Calculated properties

The etch step F2(g) → F (on a further Si) + F (on the site's neighbour Si and the site's own Si), with the surface's Si-Si (the named bond) parted (the first reaction of F2 near the Si-Si back bond of (*Si)2(*SiF)SiF; biaxially strained by -2%) on F-Si(100) surface (2×1, 1 F on each dimer atom) (lateral cell size: 1.14 nm²) was studied in transition-state theory on HSE06-D3(BJ)//r2SCAN+rVV10 (remark: r2SCAN+rVV10 missed its lab check on barriers; another bond may react more easily; its electronic state is in doubt), where its log10 of the rate of crossing the barrier in s⁻¹ (from the gas at 1 Torr, per free site, 25 °C) equals 2.4, its log10 of the rate of crossing the barrier in s⁻¹ (from the gas at 1 Torr, per free site, 250 °C) equals 2.9 and its log10 of the rate of crossing the barrier in s⁻¹ (from the gas at 1 Torr, per free site, 600 °C) equals 3.3. The reaction O-SbCl2* + H → O-SbCl* + HCl (ligand's removal by a hydrogen atom; following O-H* + SbCl3 → O-SbCl2* + HCl; the grafted Sb is bonded to one O of the surface) on silanol-terminated SiO₂(101) in the α-cristobalite structure, α_OH = 4.9 OH/nm² (single silanols only) (1.63 nm² simulation cell) was studied in transition-state theory on HSE06-D3(BJ)//r2SCAN+rVV10 (remark: not checked against measurements), where its log10 of the rate of crossing the barrier in s⁻¹ (from the gas at 1 Torr, per free site, 100 °C) equals 3.4, its log10 of the rate of crossing the barrier in s⁻¹ (from the gas at 1 Torr, per free site, 200 °C) equals 3.8, its log10 of the rate of crossing the barrier in s⁻¹ (from the gas at 1 Torr, per free site, 300 °C) equals 4.1 and its log10 of the rate of crossing the barrier in s⁻¹ (from the gas at 1 Torr, per free site, 400 °C) equals 4.3.